First-principles data

PET-MAD-S 1.6+D3(BJ) (machine-learned potential) run on PtPd12Sn3 (space group P4/mmm), neutral Pd vacancy (site 1 of 5), 32-atom cell, from the pure elements finished: E_form = 1.8 eV
r²SCAN+SOC run on C3Nb2Ti (space group C2/m, monoclinic), neutral Ti antisite on the Nb site (site 2 of 3), 36-atom cell, chemical potentials of the pure elements (remark: doubtful: it includes the strain energy of another functional's geometry) finished: E_form = -0.8 eV